{"compound": "orthorhombic LuGeSi", "space_group": "Cmcm", "system": "fixed YGeSi cell", "method": "DFT-PBEsol", "mean distance to the nearest neighbour [Å]": 2.682, "mean distance from the Lu site to its 10 nearest neighbours [Å]": 2.996}